Computed values

Calculations on CH adsorbed on the (110) facet of Mo5Si3 with Si as the terminating layer with r2SCAN+rVV10//rev-vdW-DF2 (remark: the same calculation in rev-vdW-DF2 missed its lab check) yield a formation energy (against CH4(g) and H2(g)) of 1.03 eV.

With r2SCAN on HSE06 geometries, we obtain for Ge on In's site next to interstitial F in bixbyite In2O3 (space group Ia-3) (charge +1, spin 1/2, on the In site with 6 O at a mean 2.18 Å, about C1 symmetry) (remark: a lower, rearranged state exists) a net spin on all the F atoms of 0.06 electrons, a net spin on all the Ge atoms of -0.01 electrons, a net spin on all the In atoms of -0.01 electrons and a net spin on all the O atoms of 0.97 electrons.

Calculations on the As_Si–F_i complex in low quartz (silicon dioxide) (charge +1, spin 1/2, about C1 symmetry, nucleus: As with 4 O at 1.68 to 1.69 Å, part of the defect, 2.35 Å from the atom with the most spin) with PBEsol on HSE06 geometries (remark: the isotropic part lacks core polarization; in a test radical the isotropic part was over 25% off the all-electron value) yield an isotropic ⁷⁵As hyperfine coupling a of -9.86 MHz and an axial ⁷⁵As hyperfine coupling b (A∥ = a + 2b) of -0.54 MHz.

Calculations on F_i in indium gallium zinc oxide (space group P2/m) (with its cations ordered, net spin 3 μB at charge +2 and 2 μB at charge +1, in a metastable form at charge +1) with DD-r2SCAN (remark: the same atoms are lower as another defect) yield a mass-weighted displacement ΔQ between the charge states (+2/+1) of 3.73 amu^½ Å and a largest displacement of an atom between the charge states (+2/+1) of 0.28 Å.

Calculations on gaseous GeClI (name: chloroiodogermylene) with ωB97X-D3(BJ) yield a Ge-Cl distance of 2.173 Å, a Ge-I distance of 2.516 Å and a Cl-Ge-I angle of 100 degrees.

With DFT (r2SCAN), we obtain for ZnO (space group P63mc) (wurtzite structure, in shear on (11-22) along [11-2-3], other stresses relaxed) a strain energy (at 1.4% shear strain) of 0.4 meV/atom, a strain energy (at 3.5% shear strain) of 2.2 meV/atom, a strain energy (at 7% shear strain) of 8.6 meV/atom, a strain energy (at 10.5% shear strain) of 18.8 meV/atom, a strain energy (at 14% shear strain) of 32.2 meV/atom and a strain energy (at 15.9% shear strain) of 40.3 meV/atom.

Calculations on C_i in beta-trisilicon tetranitride (space group P63/m) (net spin 1 μB at charge -1 and 0 μB at charge -2, in a metastable form at charge -1) with r2SCAN + one-dimensional multiphonon theory with HSE06 coupling (remark: from an extrapolated curve; other routes probably dominate; near or past the s-wave limit, so it only shows fast capture; depends on where the coupling is taken; such values missed their lab check badly, and real capture can be far faster) yield a direct multiphonon capture cross-section at 300 K (hole capture at charge -2) of 5.4e-14 cm².

Calculations on tricarbonyl(trimethylenemethane)ruthenium adsorbed on a full inhibitor layer of butylamine (bound by BuNH2 → C4H10N* + ½ H2; 5.6 per nm²) on bare TiN(100) (1.78 nm² cell, gas at 10 Pa) with transition-state theory on rev-vdW-DF2//r2SCAN+rVV10 (remark: not checked against measurements; its electronic state is in doubt; with estimated vibrations) yield a log10 of the equilibrium fractional coverage by the intact molecule, ignoring reactions (250 °C) of -12.2.